Formula	Symmetry	System	Theory	Remark	Result
CsInBr₂	R3̄m	under biaxial strain of +0.75% in the (0001) plane	mBEEF	-	energy relative to the unstrained cell 0.165 meV/atom; mean in-plane stress, positive in tension 0.128 GPa
ordered Mg₀.₄Hg₀.₂Zn₀.₄Te	R3m	+2.25% shear deformation between [0001] and [112̄0]	r²SCAN	-	energy relative to the unstrained cell 0.694 meV/atom; shear stress 0.309 GPa
wolframite-type scandium tantalate	P2/c	uniaxially strained by +1% along [100]	GGA-PBEsol	-	energy relative to the unstrained cell 0.569 meV/atom; uniaxial stress, positive in tension 1.600 GPa
ordered Cs₀.₅Rb₀.₅K₂TeH	I4/mmm	uniaxially strained by -4.5% along [110]	r²SCAN	-	energy relative to the unstrained cell 6.521 meV/atom; uniaxial stress, positive in tension -1.420 GPa
Al4AsSb3	P3m1	+1.5% uniaxial strain along [0001]	PET-OMat-S (machine-learned potential)	-	energy relative to the unstrained cell 2.155 meV/atom; uniaxial stress, positive in tension 1.565 GPa
Hg4SSeTe2	I-42m	-2.4% uniaxial strain along [110]	PET-OMat-S+D3(BJ) (machine-learned potential)	-	energy relative to the unstrained cell 2.188 meV/atom; uniaxial stress, positive in tension -0.932 GPa
KNbO3	Amm2	+1.6% biaxial strain in the (010) plane, other dimensions held	r²SCAN	-	energy relative to the unstrained cell 7.287 meV/atom; mean in-plane stress, positive in tension 5.343 GPa
hcp Ru	P63/mmc	-1.5% uniaxial strain along [0001]	GGA-PBEsol	doubtful	energy relative to the unstrained cell 5.918 meV/atom